- gaseous LaCl3(PMe3), name: trichloro(trimethylphosphine)lanthanum: ωB97X-D3(BJ) distance from central La to ligand Cl 2.628 angstrom, internuclear separation R(La–P) 2.916 angstrom, Cl–La–Cl valence angle 119 degrees, smallest angle subtended at lanthanum by its chlorine and phosphorus neighbours 83 degrees, maximum Cl–La–P valence angle 85 degrees